{"compound": "adsorbed WF6 on bare W(110)", "system": "molecular adsorption, coverage 0.88 nm⁻²", "method": "vdW-DF2", "remark": "the same calculation in r2SCAN+rVV10 missed its lab check; at best metastable, as a reacted form is lower in r2SCAN+rVV10", "energy of adsorption, negative when adsorption is favorable [eV]": -1.39}
{"compound": "Al(acac)(CH3)2 on the Al/Co-terminated CoAl(110) surface", "system": "acac: acetylacetonate", "method": "r2SCAN+rVV10//rev-vdW-DF2", "remark": "the same calculation in rev-vdW-DF2 missed its lab check; the slab's lower magnetic state isn't used", "Ead (negative = bound) [eV]": -2.42, "formation energy relative to Al(s), CH4(g), H2O(g) and H2(g) [eV]": 2.95}